ceria (CeO2) (Fm-3m), on the r2SCAN structure | r2SCAN with independent particles and G0W0's gap, at 589 nm | RI: 2.61 | refractive index anisotropy (Δn): 0.000; vs measured: refractive index 2.4
rutile (O<sub>2</sub>Ti), geometry optimized with r2SCAN | r2SCAN with independent particles and G0W0's gap, at long wavelengths | RI: 2.47 | refractive index anisotropy (Δn): 0.189; vs measured: refractive index 2.903 (rutile, at 589 nm, higher of two principal indices), size of the birefringence 0.287 (rutile, at 589 nm)
pyrite FeS<sub>2</sub>, geometry optimized with r2SCAN | r2SCAN with independent particles and G0W0's gap (remark: at long wavelengths) | RI: 3.86 | refractive index anisotropy (Δn): 0.000; vs measured: refractive index 3.07